Simulation summary

Q: What does r2SCAN give for Ti5Ge3 (P6_3/mcm)?
A: The real dielectric function ε1(633 nm) is 1.3 and the absorptive part ε2 of the complex permittivity for 633 nm light is 23.